Relaxed structures from a DFT study of the aqueous cleavage of the Si-Si bond of Si(SiH3)F2-SiH3 (a cluster model of silicon) by F⁻; 4 further explicit waters

They can include metastable forms and fragments. Learned potentials proposed many of the starting structures.

The reactants' complex (3 F, 14 H, 4 O and 3 Si atoms, charge -1, singlet), relaxed in B3LYP-D4 in a continuum of water:
24
pbc="F F F"
F 2.617 1.885 1.301
Si 1.441 1.539 0.195
F 1.474 2.952 -0.651
Si -0.57 1.536 1.393
Si 2.352 -0.111 -1.193
F -1.671 -1.238 -1.335
O 1.377 -0.872 1.719
O -0.498 -2.506 0.576
O -0.442 0.996 -1.71
O -3.91 -0.408 -0.302
H -0.295 1.778 2.836
H -1.433 2.646 0.906
H -1.318 0.267 1.262
H 3.616 -0.625 -0.597
H 2.688 0.481 -2.517
H 1.435 -1.253 -1.406
H 0.738 -1.511 1.31
H 2.215 -1.354 1.781
H -0.111 -3.302 0.183
H -0.942 -2.027 -0.186
H -1.121 1.678 -1.816
H -0.942 0.137 -1.579
H -3.049 -0.729 -0.689
H -3.652 0.041 0.517

The products' complex (3 F, 14 H, 4 O and 3 Si atoms, charge -1, singlet), relaxed in B3LYP-D4 in a continuum of water:
24
pbc="F F F"
F -2.154 0.675 -1.838
Si -0.469 0.368 -1.84
F -0.328 1.166 -3.28
Si -0.774 -1.961 -1.834
Si -0.828 -0.803 2.185
F 1.273 0.037 -1.934
O -2.114 2.823 0.836
O -0.272 1.317 -0.488
O 2.123 1.646 0.822
O 2.97 -0.848 -0.028
H -0.377 -2.528 -3.157
H -2.171 -2.408 -1.577
H 0.094 -2.621 -0.819
H 0.533 -1.094 1.68
H -1.128 -1.716 3.318
H -0.902 0.599 2.665
H -1.825 -1.023 1.112
H -1.466 2.255 0.351
H 0.625 1.412 -0.086
H 2.523 0.757 0.676
H -2.133 2.454 1.731
H 1.925 1.682 1.77
H 2.352 -0.664 -0.768
H 2.522 -1.525 0.502

An intermediate (3 F, 14 H, 4 O and 3 Si atoms, charge -1, singlet), relaxed in B3LYP-D4 in a continuum of water:
24
pbc="F F F"
F 2.458 -1.154 1.598
Si 1.163 -1.364 0.449
F 0.066 -1.318 1.71
Si 1.909 -3.492 -0.23
Si 1.756 0.694 -0.53
F -0.212 -1.579 -0.665
O -1.154 2.963 1.135
O -2.133 0.479 1.766
O -2.48 -0.06 -0.928
O -1.721 2.554 -1.534
H 0.843 -4.516 -0.032
H 2.222 -3.479 -1.688
H 3.129 -3.975 0.475
H 0.936 1.096 -1.705
H 3.177 0.644 -0.982
H 1.67 1.796 0.472
H -0.194 2.958 1.27
H -1.459 2.072 1.445
H -1.384 -0.121 1.934
H -2.383 0.268 0.832
H -1.66 -0.597 -0.933
H -2.204 0.835 -1.237
H -1.464 2.775 -0.604
H -0.882 2.522 -2.019

An intermediate (3 F, 14 H, 4 O and 3 Si atoms, charge -1, singlet), relaxed in B3LYP-D4 in a continuum of water:
24
pbc="F F F"
F -0.836 -0.983 -0.944
Si -1.554 -1.362 0.438
F -1.769 -2.959 0.276
Si -0.587 -0.92 2.506
Si 2.46 -1.653 0.24
F -3.063 -0.817 0.304
O -2.183 1.959 -2.036
O -1.147 1.332 0.523
O 0.446 1.681 -3.029
O 1.403 1.407 -0.452
H 0.681 -0.179 2.37
H -1.576 -0.123 3.275
H -0.365 -2.212 3.202
H 3.328 -2.015 1.446
H 1.214 -2.415 0.704
H 2.988 -2.746 -0.692
H -1.958 1.766 -1.102
H -1.318 1.863 -2.49
H 1.822 0.501 -0.268
H -0.2 1.461 0.263
H 0.858 1.561 -2.139
H 0.605 0.845 -3.491
H 2.058 2.057 -0.152
H -1.31 1.951 1.25
